First-principles data

Calculations on Mg on Al's site next to Si on Al's site in α-Al2O3 (R-3c) (charge -1, spin 1/2, about C1 symmetry, nucleus: Si with 3 O at 1.69 to 1.74 Å, part of the defect and with the most spin) with PBEsol on HSE06 geometries (remark: this charge is never the stable one; the isotropic part lacks core polarization) yield a ²⁹Si a_iso of -2290 MHz and a ²⁹Si anisotropic HFCC A_aniso (A∥ = A_iso + 2A_aniso) of -39.3 MHz. With DFT-r2SCAN, we obtain for Al diffusion along the coincidence interface of Rh(111) with Ti-terminated TiN(111) (matched at 16:13 surface cells, rotated by 13.9°, TiN strained by -0.4% and -0.4%) (remark: this method missed its lab check; an idealized interface) a substitutional Al energy relative to the most stable Al site there of 0.00 eV. With r2SCAN molecular dynamics, we obtain for the recoil ejection of O from the surface of W(110)-(2×1)-O, 0.5 ML O in threefold hollow sites (initial kinetic energy 9.075 eV on the highest O atom (O-W bonds to the surface: 3), velocity 50° from the outward normal at a random open azimuth, 1.13 nm² cell, 0 K, one trajectory) an elevation of O relative to its starting height at an elapsed time of 8.17 fs of 0.51 Å, an elevation of O relative to its starting height at an elapsed time of 20.85 fs of 1.03 Å, an elevation of O relative to its starting height at an elapsed time of 38.23 fs of 1.52 Å, an elevation of O relative to its starting height at an elapsed time of 60.04 fs of 2.06 Å, an elevation of O relative to its starting height at an elapsed time of 77.02 fs of 2.52 Å and an elevation of O relative to its starting height at an elapsed time of 97.14 fs of 3.05 Å. Calculations on a Ga atom (bonded to 4 O; 3.92 Å from the defect) at interstitial H (charge -1; as H on metal; nearest metals Ga at 1.5 Å, Ga at 2.5 Å, Ga at 2.7 Å, In at 2.9 Å and In at 3.2 Å) in amorphous In-Ga-Zn oxide (In:Ga:Zn = 2:3:1) with LAK on r2SCAN geometries (remark: such values missed their lab check; a learned potential made the glass; usually not the lowest form at this charge) yield a ⁷¹Ga C_Q of 11.3 MHz. Calculations on a Cl atom (bonded to Al, and to Si of the surface) of intact adsorbed AlMeCl2 on clean NiSi(010) surface (indexed in Pnma with b as the shortest axis) (at a coverage of 0.89/nm²) with RPBE ΔSCF on r2SCAN+rVV10 geometries (remark: not checked against measurements; the thin slab distorts; the surface is metastable, as it has a lower form; at best metastable, as a reacted form is lower) yield a core-level Cl 2p3/2 binding-energy shift (relative to Cl bonded to Al in gaseous AlMeCl2, after adding the adsorbate-free surface's work function) of -1.81 eV. Calculations on the Al PKA in aluminium antimonide (F-43m, #216) (4-fold coordinated by Sb, 144 atoms in the cell, 0 K, knock-on direction ≈3° from [100] and 53° from an outward bond vector, Sb atom 4.7 Å ahead and 2.0 Å off that line) with r2SCAN molecular dynamics (remark: not checked against measurements; run without spin, though a magnetic state lies lower) yield a stored energy E_stored of the relaxed displacement damage from a primary knock-on atom of 14.3 eV of 4.79 eV. With rev-vdW-DF2, we obtain for the reaction Hf(NH2)(Cp)* → HfCp(NH)* + H* on Hf/N-terminated HfN(100) (remark: this method missed its lab check; the barrier may be too low, as DFT didn't follow the whole path) an Ea from the adsorbed reactant of 0.72 eV. With DFT-r2SCAN, we obtain for cobalt monoaluminide (Pm-3m, #221) (under equibiaxial tensile strain in the (100) plane, relaxed along the normal) (remark: not checked against measurements; run without spin, though a magnetic state lies lower at the highest stress; approximate; only a few wavevectors were tested) a critical true stress σc (elastic instability occurs first) of 18.8 GPa and an equibiaxial engineering strain at the onset of instability of 5.8 %. Calculations on the reaction Ru(PhEt)(chd)* + O* → Ru(cyclo[C(CH2CH2)CHCHCHCHCH])(chd)* + OH* on Ru(10-15) (PhEt: ethylbenzene, chd: 1,3-cyclohexadiene) with harmonic transition-state theory on optB88-vdW//rev-vdW-DF2 (remark: the same calculation in rev-vdW-DF2 missed its lab check on barriers; a bond is so stretched that an adsorbate may be little more than its pieces) yield a log10 of the reverse rate constant in s⁻¹ at 300 °C, per site at unit coverages of 0.7. Calculations on a Zn interstitial defect (Zn_i) in gallium mononitride (q = +2) with PBEsol (partly with r2SCAN force constants) + T-matrix (remark: not checked against measurements; the defect's scattering is probably a little low; a charged defect's resonance can depend on the cell's size) yield a frequency of the lowest phonon-scattering resonance, sharp or broad, determined from scattering phase shifts of 3.0 THz. Calculations on rutile GeO2 (P42/mnm) doped with F on 3.12% of the O sites (2.2×10²¹ cm⁻³) (neutral dopants in a periodic supercell, undoped r2SCAN lattice parameters, without SOC) with DFT-r2SCAN (remark: the same calculation in HSE06 missed its lab check) yield a Drude effective mass in the c direction of the dopant-free host with the same number of electrons in rigid bands of 0.492 m_0 and an optical effective mass normal to c of the undoped host at the same electron density in the rigid-band approximation of 0.597 m_0. Calculations on N on O's site next to Zr on La's site in hexagonal La2O3 (P-3m1) (in its lowest form at each charge) with DFT-HSE06 (remark: its two charges lie on unlike sites or axes; not checked against measurements) yield a (0/−2) thermodynamic transition level above the valence band edge of 4.93 eV, a rate of change with pressure of ET − EV for the (0/-2) level of 16 meV/GPa and a pressure coefficient of EC − ε(0/-2) of -10 meV/GPa. Calculations on the complex formed by a Ga substitutional on Hf and a H interstitial defect (Ga_Hf–H_i) in hafnium zirconate (Pc, #7) (polar orthorhombic phase, Hf and Zr in alternate (001) planes, charge -1, spin 1/2, about C1 symmetry, nucleus: O with 1 Hf at 1.98 Å and 1 Zr at 2.04 Å, 2.47 Å from the atom with the most spin) with DD-PBE0 on HSE06 geometries (remark: this charge is never the stable one) yield an isotropic hyperfine parameter a for ¹⁷O of -43.7 MHz, an electron–nuclear dipolar coupling constant T for ¹⁷O (A∥ = A_iso + 2T) of -5.46 MHz, a ¹⁷O quadrupole coupling constant of 1.26 MHz and an integrated spin magnetization in the atom's Voronoi volume of 0.043 electrons. With LAK on r2SCAN geometries, we obtain for an O atom (neighbours Ga at 1.98 Å (which has 4 O), In at 2.15 Å (5 O), In at 2.22 Å (5 O), In at 2.27 Å (5 O); 2.7 Å from the defect) at an O vacancy (charge 0; the missing O was bonded to 4 In; nearest metals In at 1.5 Å, In at 2.2 Å, In at 2.2 Å, In at 2.5 Å and In at 3.7 Å) in amorphous indium-gallium oxide (3:1 In:Ga) (remark: such values missed their lab check; a learned potential made the glass) a NQCC C_Q for ¹⁷O of 2.23 MHz and a quadrupolar asymmetry parameter ηQ of 0.17. Calculations on out-diffusion of O at the tetragonal MoSi2(110) surface terminated by both Mo and Si (surface coverage of 9.3 O atoms per nm², 5 per supercell, most weakly adsorbed atom going from its most favorable site no deeper than 2.15 Å to its most favorable surface site, the rest left on the surface) with r2SCAN+rVV10 on rescaled rev-vdW-DF2 geometries (remark: not checked against measurements; metastable, as a structure with a displaced host atom lies lower; a whole plane shifted sideways, so it may depend on the slab's size; the highest saddle may be that of a move along the surface; the saddle leads to a state with a displaced host atom; the saddle leads to a state with another adatom moved; not the effective barrier, as the route passes a lower minimum that would trap the atom) yield a saddle-point energy relative to the initial site, ZPE not included of 0.35 eV. With rev-vdW-DF2, we obtain for atomic O adsorbed on Si-terminated tetragonal WSi2(112) precovered with 12.9 O per nm² (1.24 nm² cell) (remark: this method missed its lab check on clean surfaces; the surface itself rearranges; the layer rearranges into a higher form than its reference, and a lower one may exist; may include a further rebuilding of the surface) a formation energy referenced to gas-phase H2O and H2 of -0.99 eV and a ΔE_ads relative to the clean surface (positive = weaker adsorption) of -0.05 eV. With PBEsol ΔSCF on r2SCAN+rVV10 geometries, we obtain for a surface N atom (bonded to 2 H and 2 Si; donating 2 H bonds to N; 1.4 Å below the adsorbate-free surface's top heavy atom) beside the adsorbed product of the step N-WCl4* + N2H4 → N-WCl3(NHNH2)* + HCl (earlier: WCl5 binds at N-H and loses Cl as HCl) on (0001) surface of β-Si3N4 with NH2 and NH coverages of 6.0 and 6.0 nm⁻² (at a coverage of 0.67/nm²) (remark: its lab check passed, but had no case like this; the product may have lower forms) a binding energy Eb of the nitrogen 1s level with respect to the vacuum level of the surface without adsorbates (calibrated to one measured line) of 402.80 eV and a N 1s binding energy shift relative to the substrate peak of 2.25 eV. With DFT-r2SCAN, we obtain for ruthenium monosilicide (Pm-3m, #221) (under equibiaxial tensile strain in the (111) plane, relaxed along the normal) (remark: not checked against measurements; in r2SCAN an instability sets in before the peak) a theoretical strength σth under biaxial loading (first maximum of true stress vs. strain) of 36.2 GPa, a biaxial engineering strain ε_peak corresponding to the peak stress of 20 % and a σ_ideal/M_biaxial of 0.109. Calculations on the tetragonal (P42/nmc) phase of Hf0.75Zr0.25O2 doped with Ca on 3.12% of cation sites, with 1.56% of the O sites vacant for charge compensation (zero stress, one Hf23Zr8CaO63 special quasirandom structure (SQS)) with r2SCAN+rVV10 yield a volume per cation of 33.20 Å^3. With DFT-r2SCAN, we obtain for an Ir substitutional on Zn (Ir_Zn) in zinc monoxide (overall spin moment 2 μB when the defect charge is +1, 3 μB when it is 0) (remark: one charge would lose its carrier to a band; one vibration describes it poorly; from an extrapolated curve; such barriers missed their lab check, and real ones can be far lower) a Marcus activation energy for electron capture by the defect in charge state +1 of 0.35 eV and a Marcus barrier for valence-band hole capture by the 0 charge state of 0.00 eV. Calculations on an O atom (bonded to 4 Zn; 2.78 Å from the defect) at interstitial H (charge +1; as a hydroxyl; nearest metals Zn at 2.3 Å, Zn at 2.5 Å, Zn at 2.5 Å, Zn at 2.6 Å and Zn at 2.7 Å) in amorphous gallium-zinc oxide (1:5 Ga:Zn) with LAK on r2SCAN geometries (remark: such values missed their lab check; a learned potential made the glass) yield a NQCC C_Q for ¹⁷O of 2.46 MHz. Calculations on a Zn atom (neighbours O at 1.91, 2.01, 2.07 and 2.08 Å; nearest metal Ga at 3.08 Å; 2.51 Å from the defect) at interstitial H (charge +1; as a hydroxyl; nearest metals Zn at 2.5 Å, Zn at 2.5 Å, In at 2.6 Å, In at 2.7 Å and In at 2.8 Å) in amorphous In-Ga-Zn oxide (In:Ga:Zn = 1:3:2) with r2SCAN ΔSCF (remark: not checked against measurements; a learned potential made the glass; without the cell's charged background, about 0.2 eV higher per unit of positive charge) yield a XPS chemical shift ΔEb of the Zn 2p level relative to its mean in the defect-free film of 0.47 eV. With DFT-r2SCAN, we obtain for a Zn atom (bonded to 4 O; 2.09 Å from the defect) at an O vacancy (charge 0; the missing O was bonded to 1 Ga and 2 Zn; nearest metals Zn at 1.6 Å, Ga at 1.6 Å, Zn at 2.1 Å, Zn at 3.3 Å and Ga at 3.3 Å) in amorphous In-Ga-Zn-O (In:Ga:Zn = 1:1:2) (remark: such values missed their lab check; a learned potential made the glass; includes a lasting rearrangement of the glass) a ⁶⁷Zn NQCC (C_Q) of 25.9 MHz and a quadrupolar asymmetry parameter ηQ of 0.39. Calculations on Al(CH3CH(CH2)CH3)Cl* → Al(CH3CH(CH2)CH3)* + Cl* on Al-terminated Ni2Al3(10-11) with r2SCAN+rVV10//rev-vdW-DF2 (remark: the same calculation in rev-vdW-DF2 missed its lab check) yield an Ea from the adsorbed reactant of 0.07 eV. With LAK + Landauer transport, we obtain for substitutional Ti on Al sites at the Σ3 (111)[1-10] STGB in CsCl-structured RuAl (6.49 solutes per nm² of boundary) (remark: the same calculation in r2SCAN missed its lab check on pure metals' clean boundaries; the solute hardly binds there; the solute's site lies off the boundary plane; may not be converged) a ΔRA relative to the clean boundary of -0.1 fΩ m², a resistance-area product of 1.43 fΩ m², a mean electron reflectivity of 66.5 % and a Landauer conductance per unit cross-sectional area of 0.4655 ×10¹⁵ S/m². Calculations on NH2 on pristine rutile-type GeO2(110) (adsorbed without dissociation, 0.93/nm²) with r2SCAN+rVV10 yield a deformation energy of the substrate of 0.36 eV, a distortion energy of the adsorbate, E_dist,ads of 0.14 eV, a ΔE_int of the deformed adsorbate and slab of -2.20 eV, a change in nonlocal dispersion energy on adsorption of -0.17 eV, a zero-point energy change upon adsorption (ΔZPE) of 0.14 eV and a highest harmonic vibrational frequency of the adsorbate of 3517 cm⁻¹. With DFT-PBEsol, we obtain for Ag diffusion in the Cu bulk (remark: the same calculation in r2SCAN missed its lab check) a substitutional Ag energy relative to the most stable Ag site there of 0.00 eV and an E(Ag_Cu + V_Cu pair) − E(most stable Ag state there) of 1.11 eV. With r2SCAN+rVV10, we obtain for the reaction Sc(N2H4)2* + 3 F* → Sc vacancy + ScF3(N2H4)2(g) at a top Sc atom (originally bonded to 5 F) on ScF3(100) surface at its five-coordinated site (A = 1.62 nm² per surface cell) (remark: not checked against measurements; a state may be metastable; includes a rearrangement of the surface; the vacancy's form may be peculiar to r2SCAN+rVV10) a desorption energy of the etching product of 5.94 eV. With rev-vdW-DF2, we obtain for ZrBr4/D0_23-ZrAl3(110) (Al-terminated) (remark: this method missed its lab check) a surface binding energy of the adsorbate, Eb (negative if bound) of -2.52 eV and a formation energy w.r.t. Zr(s) + HBr(g) + H2(g) of -8.07 eV. With DFT-r2SCAN, we obtain for the complex formed by a Zn substitutional on Al and an Al monovacancy (Zn_Al–V_Al) in aluminium nitride (total magnetization (μB): 2 for q = -2, 1 for q = -3, metastable minimum for q = -3) (remark: the pair isn't bound at some charges; such barriers missed their lab check, and real ones can be far lower) a Marcus activation energy for electron capture by the defect in charge state -2 of 1.49 eV and a Marcus barrier for valence-band hole capture by the -3 charge state of 1.52 eV. With HSE06 on r2SCAN geometries, we obtain for a Zn atom (bonded to 5 O; to 6 O without the defect; 3.70 Å from the defect) at interstitial H (charge -1; as a hydroxyl; nearest metals Ga at 2.4 Å, Zn at 2.5 Å, Zn at 2.6 Å, Zn at 2.6 Å and Ga at 2.7 Å) in amorphous gallium-zinc oxide (2:1 Ga:Zn) (remark: such values missed their lab check; a learned potential made the glass; metals trap two of the electrons; includes a lasting rearrangement of the glass) a ⁶⁷Zn NQCC (C_Q) of 24.0 MHz. Calculations on Cr interstitial migration in cobalt disilicide (Fm-3m, #225) with DFT-r2SCAN (remark: not checked against measurements) yield a 3D migration barrier of 3.22 eV and a formation energy of the highest transition state for Cr migration, referenced to bulk Cr of 2.70 eV.